DFT results

NaBrF [I4/mmm] by GGA-PBEsol -> lowest q = 0 optical phonon frequency ν_opt (minus sign if imaginary) 54.77 cm^-1
Mg3Y2As4 [P-43m], (001) biaxial strain, ε = +1.5% by GGA-PBE (remark: without LO-TO splitting) -> ω_max(Γ) 308 cm^-1